Computed values

## CsAgZrS3 (Cmcm), elements: metals
r2SCAN meta-GGA results
formation energy E$_f$ of the most favorable swap defect between two different elements: 0.72 eV